Calculated properties

formula & case & method & remark & result \\
\hline
O(2×2)/Ru(0001) surface with hcp-site O at 1/4 ML coverage & surface Ru atom (bonded to O and 9 Ru, and to O of the adsorbate; 1.1 Å below the adsorbate-free surface's top heavy atom; one of 2 alike) beside intact adsorbed hexafluoroacetylacetone (enol), coverage 0.99 per nm² & RPBE ΔSCF on r²SCAN+rVV10 geometries & its lab check passed, but had no case like this & Fermi-referenced Ru 3d5/2 XPS binding energy calibrated to a single measured peak 280.20 eV; EB(Ru 3d5/2) − EB(substrate Ru 3d5/2) 0.20 eV \\
clean RuAl(110) surface & surface Ru atom (bonded to 6 Al and 4 Ru, and to F of the adsorbate; level with the adsorbate-free surface's top heavy atom; one of 2 alike) beside reacted MoF6 (split into F5Mo (on Al and Ru) and F (on Al and Ru)), coverage 1.00 per nm² & RPBE ΔSCF on r²SCAN+rVV10 geometries & its lab check passed, but had no case like this; its calibration, in a metal, may not carry over; other products may be lower & Fermi-referenced Ru 3d5/2 XPS binding energy calibrated to a single measured peak 278.56 eV \\